Computed values

Crystal & Case & Theory & Remark & Result \\
\hline
a shorted capacitor of polar (Pca21) ZrO2 (001) between Mo(110) electrodes & 8 cation planes thick, bcc Mo strained to fit the film, abrupt single-domain model, polarization counted from cubic fluorite, with 1/2 O removed and 1/2 N added for each outermost cation at its top interface, polarized away from the top interface, planes counted from the interface that the polarization points away from & r2SCAN+rVV10 & not checked against measurements & density of states at the Fermi level in cation plane 1 0.075 per eV per cation; density of states at the Fermi level in cation plane 2 0.0044 per eV per cation; density of states at the Fermi level in cation plane 3 0.00033 per eV per cation; density of states at the Fermi level in cation plane 4 3.3e-05 per eV per cation; density of states at the Fermi level in cation plane 5 5.7e-05 per eV per cation; density of states at the Fermi level in cation plane 6 0.00065 per eV per cation \\
short-circuited Ru(0001)/ZrO$_{2}$(111)/Ru(0001) capacitor with a polar Pca2_1 film & 6 cation planes thick, hcp Ru strained to fit the film, abrupt single-domain model, polarization counted from cubic fluorite, with 1 O removed for each outermost cation at its top interface, polarized away from the top interface, planes counted from the interface that the polarization points away from & r2SCAN+rVV10 & not checked against measurements & density of states at the Fermi level in cation plane 1 0.20 per eV per cation; density of states at the Fermi level in cation plane 2 0.0087 per eV per cation; density of states at the Fermi level in cation plane 3 0.00046 per eV per cation; density of states at the Fermi level in cation plane 4 0.00037 per eV per cation; density of states at the Fermi level in cation plane 5 0.0063 per eV per cation; density of states at the Fermi level in cation plane 6 0.13 per eV per cation \\
short-circuited Mo(110)/wurtzite Al$_{0.67}$Sc$_{0.33}$N(0001)/Mo(110) capacitor & 8 cation planes thick, ordered alloy with zigzag chains of the rarer cation, bcc Mo strained to fit the film, abrupt single-domain model, with 1/3 N added for each outermost cation at its top interface, polarized away from the top interface, planes counted from the interface that the polarization points away from & r2SCAN+rVV10 & not checked against measurements; an electrode reconstructed & density of states at the Fermi level in cation plane 1 0.036 per eV per cation; density of states at the Fermi level in cation plane 2 0.0040 per eV per cation; density of states at the Fermi level in cation plane 3 0.00045 per eV per cation; density of states at the Fermi level in cation plane 4 8.6e-05 per eV per cation; density of states at the Fermi level in cation plane 5 0.00024 per eV per cation; density of states at the Fermi level in cation plane 6 0.0012 per eV per cation \\
zero-bias junction of w-GaN(0001) with N-terminated VN(111) on both sides & NaCl-type VN strained onto a film of 8 cation planes, sharp-interface monodomain model, first plane at the tail of the polarization vector & r2SCAN+rVV10 & not checked against measurements; an electrode reconstructed & density of states at the Fermi level in cation plane 1 0.0088 per eV per cation; density of states at the Fermi level in cation plane 2 0.00072 per eV per cation; density of states at the Fermi level in cation plane 3 0.00012 per eV per cation; density of states at the Fermi level in cation plane 4 4.8e-05 per eV per cation; density of states at the Fermi level in cation plane 5 0.00014 per eV per cation; density of states at the Fermi level in cation plane 6 0.00060 per eV per cation \\
a shorted capacitor of wurtzite AlN (0001) between RhAl(110) electrodes & 8 cation planes thick, CsCl-type RhAl strained to fit the film, abrupt single-domain model, polarized from bottom to top, with one N moved from the film's outermost layer into the electrode at the bottom interface, one per 83 Å², neutral cell, planes counted from the interface that the polarization points away from & r2SCAN+rVV10 & not checked against measurements; the electrode is strained by up to 6.4%; an electrode reconstructed & density of states at the Fermi level in cation plane 1 0.0091 per eV per cation; density of states at the Fermi level in cation plane 2 0.00095 per eV per cation; density of states at the Fermi level in cation plane 3 9.5e-05 per eV per cation; density of states at the Fermi level in cation plane 4 1.6e-05 per eV per cation; density of states at the Fermi level in cation plane 5 4.9e-05 per eV per cation; density of states at the Fermi level in cation plane 6 0.00037 per eV per cation \\
a shorted capacitor of polar (Pca21) Hf0.5Zr0.5O2 (001) between Ti-ended TiN(111) electrodes & 8 cation planes thick, ordered alloy, rock-salt TiN strained to fit the film, abrupt single-domain model, polarization counted from cubic fluorite, with 1/2 O removed and 1/2 N added for each outermost cation at its top interface, polarized toward the top interface, planes counted from the interface that the polarization points away from & r2SCAN+rVV10 & not checked against measurements; the film became distorted at an interface & density of states at the Fermi level in cation plane 1 0.22 per eV per cation; density of states at the Fermi level in cation plane 2 0.013 per eV per cation; density of states at the Fermi level in cation plane 3 0.0017 per eV per cation; density of states at the Fermi level in cation plane 4 0.00020 per eV per cation; density of states at the Fermi level in cation plane 5 0.00049 per eV per cation; density of states at the Fermi level in cation plane 6 0.0064 per eV per cation \\
a shorted capacitor of monoclinic (P21/c) HfO2 (001) between O-ended IrO2(100) electrodes & 8 cation planes thick, clamped to the polar phase's lattice, twofold axis a along the polar phase's long axis, rutile IrO2 strained to fit the film, abrupt single-domain model, planes counted from an interface, mean of both sides & r2SCAN+rVV10 & not checked against measurements; the electrode is strained by up to 5.1%; an electrode reconstructed & density of states at the Fermi level in cation plane 1 0.0485 per eV per cation; density of states at the Fermi level in cation plane 2 0.00205 per eV per cation; density of states at the Fermi level in cation plane 3 0.000195 per eV per cation; density of states at the Fermi level in cation plane 4 1.65e-05 per eV per cation \\